Calculated properties

Compound & Case & Method & Remark & O 1s binding energy (referenced to the vacuum level of the adsorbate-free surface, calibrated to one measured line) [eV] & ΔBE(O 1s) vs. the substrate peak [eV] \\
\hline
fluorinated monoclinic HfO2(001), with 7.6 bridging F per nm² & surface O atom (bonded to 2 Hf, and to Hf of the adsorbate; 0.2 Å below the adsorbate-free surface's top heavy atom) beside intact adsorbed Hf(NMe2)4, coverage 0.95 per nm² & HSE06 ΔSCF on r2SCAN+rVV10 geometries & its lab check passed, but had no case like this; one of several forms of this termination; the surface is metastable, as it has a lower form & 536.23 & -0.25 \\